At the SG4 level, the CuBa (11-20) surface [No. 166] (4.4-Å-thick slab) (remark: doubtful: it includes the strain energy of another functional's geometry) shows a surface energy of 0.57 J/m2.

At the PBEsol level, Mn2Ca2P2N [No. 12] shows a bulk modulus of 101 GPa.

According to HSE06, an isolated sheet of GaSF (remark: doubtful) has an ionization energy of 7.83 eV.

According to r2SCAN, As substituting for O (3-fold site) in Ca4Al6O13 [I-43m] (1 in 26) has a lattice constant a of 8.846 Å, a mean distance from the doped site to its 2 nearest neighbours of 2.374 Å and a change in volume per atom of 1.728 %.

According to MN15, a neutral As-on-Mg antisite defect (AsMg) in Zn2Mg2CsAs3 [No. 115] (32-atom supercell) (remark: doubtful: a hybrid seldom loses a moment, so this one has probably kept a false state from its start) has a calculated widest gap near the Fermi level of 0.578 eV, a calculated gap between filled and empty levels of 0.000 eV, a net spin moment of the cell of 0.000 μB and a largest spin moment on one atom of 0.000 μB.

According to HSE06, the (001) surface of Na2TiO3 [C2/c] (10.0 Å film) has a surface energy of 0.95 J/m2.

At the r2SCAN level, the PdZrHfMg (110) surface [No. 99] (6.9-Å-thick slab) shows a density of states within about 0.2 eV of the Fermi level of 0.915 states/eV per atom.

According to optB86b-vdW, the Fe3As (10-10) surface [No. 194] (8.7-Å-thick slab) has a work function of 4.70 eV.

At the r2SCAN level, Sc8Te3Se5 [No. 44] shows a mean distance from Se to its 6 nearest neighbours of 2.800 Å.

According to DD-RSH-CAM, a neutral Li vacancy in LiVN2 [I-42d] (40-atom cell) has a calculated gap between filled and empty levels of 0.000 eV, a net spin moment of the cell of 1 μB and a largest spin moment on one atom of 0.151 μB.

At the r2SCAN level, In on the Si site (InSi) in C-type Lu2Si2O7 (1 out of 8) shows a net spin moment of the cell of 1 μB and a largest spin moment on one atom of 0.635 μB.

At the SG4 level, a neutral B vacancy defect (VB) in YB [No. 166] (28-site supercell, μ_B at the B-rich limit) (remark: doubtful: it includes the strain energy of another functional's geometry) shows a defect formation energy of 2.36 eV.